Simulation summary

rigid-ion Morse (force field) predicts that MgAl2GeO6 in No. 146 has a compression modulus of 229 GPa.
PET-OMat-S+D3(BJ) (machine-learned potential) predicts that ordered Bi2Te2Se0.5S0.5 in No. 10 (-2.25% [010] uniaxial strain) has a volume of 30.9 A^3/atom.
mBJ gives K4CdCl6 in R-3c a computed bandgap energy of 6.33 eV.
PET-OMAD-S (machine-learned potential) gives NaBaHgBi in No. 216 (+0.5% (111) biaxial strain) an energy difference ΔE with respect to the unstrained lattice of 0.247 meV per atom and an avg. in-plane stress (+ = tension) of 0.227 GPa.
PBEsol predicts that SiP2O7 in P63/m has a computed minimum direct band gap of 6.000 eV.
PBEsol+SOC predicts that M-type gadolinium tantalate in No. 15 has a largest local spin magnetic moment μ_spin of 6.743 Bohr magnetons and a maximum on-site orbital magnetic moment (absolute value) of 0.015 Bohr magnetons.
r²SCAN predicts that MnP-type iridium monosilicide in No. 62 (+1.5% [010] uniaxial strain) has a distance from iridium to the furthest atom in its first coordination sphere of 2.564 Å and a mean lateral strain ε_lat of -0.480 %.
rev-vdW-DF2 predicts that Hf3S4Te2 in P-3m1 has a volume of 24.5 A^3/atom.
optB88-vdW predicts that ordered Mg0.75Hg0.25S in No. 215 has a νH of 0.356, a longitudinal sound speed in the polycrystalline material of 4.785 km/s, a transverse elastic wave velocity in the polycrystal of 2.261 km/s and a ΘD (elastic) of 263.9 K.
PBEsol+D3(BJ) gives Ca2Cu in No. 62 a computed bandgap energy of 0.00 eV.
r2SCAN+rVV10 gives Sc2AsSbO8 in No. 65 a CBM effective mass of 0.36 m0.
TPSS predicts that PbBi2S4 in No. 63 (remark: doubtful) has a hole conductivity effective mass (directional harmonic mean) of 0.690 m0.